{"compound": "wurtzite BP", "space_group": "P63mc", "system": "(10-10) surface, 5.5 Å film", "method": "PBEsol", "surface energy σ [J/m^2]": 1.63}
{"compound": "RuCoAl2", "space_group": "P4/mmm", "system": "(110) surface plane, 6.2 Å slab", "method": "PBEsol", "surface energy σ [J/m^2]": 2.49}
{"compound": "B2 ScAg", "space_group": "Pm-3m", "system": "(110) surface plane, 9.7 Å slab", "method": "PET-OMat-S (machine-learned potential)", "surface energy σ [J/m^2]": 1.02}
{"compound": "OsCoSb4", "space_group": "P2/m", "system": "(110) surface plane, 5.6 Å slab", "method": "PET-OMat-S (machine-learned potential)", "surface energy σ [J/m^2]": 0.49}
{"compound": "InN (indium nitride)", "space_group": "F-43m", "system": "(110) surface plane, 7.1 Å slab", "method": "revPBE+D3(BJ)", "remark": "doubtful: it includes the strain energy of another functional's geometry", "surface energy σ [J/m^2]": 1.70}
{"compound": "GaAlP2", "space_group": "P3m1", "system": "(11-20) surface plane, 3.8 Å slab", "method": "PET-MAD-S 1.6+D3(BJ) (machine-learned potential)", "surface energy σ [J/m^2]": 0.87}
{"compound": "InGaSTe", "space_group": "Pmn21", "system": "(100) surface plane, 4.1 Å slab", "method": "MACE-MPA-0+D3(BJ) (machine-learned potential)", "surface energy σ [J/m^2]": 0.24}
{"compound": "Cd5S3SeTe", "space_group": "R3m", "system": "(11-20) surface plane, 8.5 Å slab", "method": "PET-OMat-S (machine-learned potential)", "surface energy σ [J/m^2]": 0.24}
{"compound": "ZrTa2", "space_group": "I4/mmm", "system": "(100) surface plane, 6.7 Å slab", "method": "WC", "remark": "doubtful: it includes the strain energy of another functional's geometry", "surface energy σ [J/m^2]": 2.46}
{"compound": "BaAsBr", "space_group": "Cc", "system": "(010) surface plane, 4.9 Å slab", "method": "LDA", "remark": "doubtful: it includes the strain energy of another functional's geometry", "surface energy σ [J/m^2]": -0.05}
{"compound": "CsRbO2", "space_group": "Imm2", "system": "(100) surface plane, 6.3 Å slab", "method": "PBEsol", "surface energy σ [J/m^2]": 0.42}
{"compound": "Li2AuSn", "space_group": "F-43m", "system": "(110) surface, 6.8 Å film", "method": "PBEsol", "surface energy σ [J/m^2]": 0.84}
{"compound": "K2HgO2", "space_group": "I4/mmm", "system": "(100) surface plane, 7.8 Å slab", "method": "PET-OMat-S (machine-learned potential)", "surface energy σ [J/m^2]": 0.34}
{"compound": "bcc Fe", "space_group": "Im-3m", "system": "(001) surface, 12.7 Å film", "method": "PBEsol", "surface energy σ [J/m^2]": 3.10, "experiment": "Fe (Im-3m): mean surface energy = 1.95 J/m²"}
{"compound": "Na2CdSi", "space_group": "F-43m", "system": "(110) surface, 4.9 Å film", "method": "r²SCAN", "surface energy σ [J/m^2]": 0.32}
{"compound": "Sc2AlN3", "space_group": "Immm", "system": "(001) surface plane, 18.5 Å slab", "method": "LDA", "remark": "doubtful: it includes the strain energy of another functional's geometry", "surface energy σ [J/m^2]": 3.00}
{"compound": "Zn2SeTe", "space_group": "P3m1", "system": "(11-20) surface plane, 6.2 Å slab", "method": "PBEsol", "surface energy σ [J/m^2]": 0.31}
{"compound": "Fe2Co", "space_group": "Fmmm", "system": "(100) surface plane, 5.7 Å slab", "method": "PBE", "surface energy σ [J/m^2]": 2.51}
{"compound": "CrB-type calcium monosilicide", "space_group": "Cmcm", "system": "(001) surface plane, 7.7 Å slab", "method": "LDA", "remark": "doubtful: it includes the strain energy of another functional's geometry", "surface energy σ [J/m^2]": 1.06}
{"compound": "rock-salt PbSe", "space_group": "Fm-3m", "system": "(110) surface, 8.8 Å film", "method": "r²SCAN", "surface energy σ [J/m^2]": 0.30}
{"compound": "Ir2Al9", "space_group": "P21/c", "system": "(001) surface plane, 13.1 Å slab", "method": "RPBE", "remark": "doubtful: it includes the strain energy of another functional's geometry", "surface energy σ [J/m^2]": 1.55}
{"compound": "Sc3In2N5", "space_group": "C2/m", "system": "(100) surface plane, 18.4 Å slab", "method": "PBE", "remark": "doubtful: it includes the strain energy of another functional's geometry", "surface energy σ [J/m^2]": 2.22}
{"compound": "TiPdSi", "space_group": "F-43m", "system": "(110) surface plane, 10.3 Å slab", "method": "PBEsol", "surface energy σ [J/m^2]": 2.23}
{"compound": "B2NP", "space_group": "R3m", "system": "(11-20) surface plane, 5.8 Å slab", "method": "PET-OMat-S (machine-learned potential)", "surface energy σ [J/m^2]": -0.04}